- tetragonal Cu2MgTiTe4 (P-42m): HSE06 with spin-orbit coupling minimum direct gap minus fundamental gap from HSE06 with spin-orbit coupling 0.37 eV, HSE06 band gap reduction due to spin-orbit coupling 0.10 eV
- tetragonal Ca4Bi2O (I-42d): HSE06 with spin-orbit coupling minimum direct gap minus fundamental gap from HSE06 with spin-orbit coupling 0.16 eV, HSE06 band gap reduction due to spin-orbit coupling 0.32 eV